With DFT (PBE), we obtain for In₂GaSb₂Bi (Cm, #8) a bulk modulus B0 of 36 GPa. With DFT (PBEsol), we obtain for MgCoO₂ (magnesium cobalt oxide) (Pmn2₁, #31) (remark: not the ground state) a bulk modulus B0 of 123 GPa. Calculations on WTi3Si2Ge2 (Pmm2) with PET-OMAD-S (machine-learned potential) yield a bulk modulus B0 of 148 GPa. Calculations on CoPd2Fe (P4/mmm) with EAM (force field) yield a bulk modulus B0 of 186 GPa. Experiment gives K (Im-3m) a bulk modulus of 3.1 GPa (293 K). Calculations on potassium (K) (Im3̄m, #229) with SevenNet-0 (machine-learned potential) yield a bulk modulus B0 of 2 GPa. With EAM (force field), we obtain for TiMo₃ intermetallic (Cmmm, #65) a bulk modulus B0 of 209 GPa. Calculations on PdAg3Sn4 (P2/m) with PET-OMAD-S (machine-learned potential) yield a bulk modulus B0 of 75 GPa. When Al (Fm-3m) is measured, the bulk modulus is 70 GPa (typical value). Calculations on Al (Fm-3m) with PBE+D3(BJ) yield a bulk modulus B0 of 88 GPa.